Computed values

Task: estimate the HSE06 hybrid DFT result for SrNiO3 (P63mc).
Answer: average volume per atom 12.1 Å3/atom

Task: estimate the r2SCAN meta-GGA result for a neutral Ta vacancy (next to 4 Mo, 4 Ta and 6 W) in Ta3W2Mo (Pm) (36-atom cell).
Answer: DOS within ~0.4 eV of EF 0.733 states/eV per atom

Q: What does PET-MAD-S 1.6 (machine-learned potential) give for the (010) surface of CdHg2SeTe2 (Cmc21) (3.9 Å film)?
A: The surface energy σ is 0.19 J m-2.

Q: What does r2SCAN meta-GGA give for a Te-on-P substitution (site 1 of 2) in BaGe7P12 (No. 148) (1 out of 24)?
A: The lattice parameter a is 12.85 Å, the c-axis lattice parameter is 9.355 Å, the average distance from the impurity site to the 3 nearest atoms is 2.697 Å and the relative change in volume per atom is 1.662 %.